First-principles data

We ran rev-vdW-DF2 on Mo in place of one N atom in the top plane of the N-terminated ε-TaN(10-11) surface (Mo relaxes off the site) and found that its height of the molybdenum atom over the uppermost atoms of the pristine surface is 0.68 angstrom, its deviation of the molybdenum atom from the regular lattice position is 1.23 angstrom, its closest molybdenum–nitrogen contact distance is 2.19 angstrom, its closest molybdenum–tantalum contact distance is 2.51 angstrom, its net charge on molybdenum (Bader partitioning) is -0.23 e and its largest host-lattice atomic displacement u_max is 0.14 angstrom.